First-principles data

* a free-standing (111) film of 5 cation layers cut from polar orthorhombic (Pca21) HfO2, polar axis c, with 4 × (O added as a peroxide) on each face per 45 Å² cell: PBEsol on r2SCAN+rVV10 geometries (remark: not checked against measurements; the relaxation didn't fully converge; unsure, as the film's gap is nearly or fully closed in r2SCAN+rVV10; without spin, though a triplet is lower in r2SCAN+rVV10; includes the effect of the field from its faces' net charge) excess energy per surface area (mean of both faces, relative to the crystal and free O2 at 0 K) 1.948 J/m², energy relative to the bulk monoclinic (P21/c) phase and free O2 at 0 K 606.1 meV per cation, energy change from the bare film (per O added as a peroxide, taking up O2, negative if favorable) 0.369 eV